Calculated properties

Compound, Theory, Density [g/cm³], Energy above competing phases [meV/atom], Cohesive energy [eV/atom]
δ-I3PbRb, r²SCAN+rVV10, 5.28, -15, 2.81